{"formula": "Co diffusion along the Σ13 (31-40)[0001] symmetric tilt grain boundary in hcp Ru", "xc": "DFT (PBEsol)", "remark": "the same calculation in r2SCAN missed its lab check", "E_segr vs the solute in its ground-state site in bulk Ru (<0 = bound) [eV]": -0.50}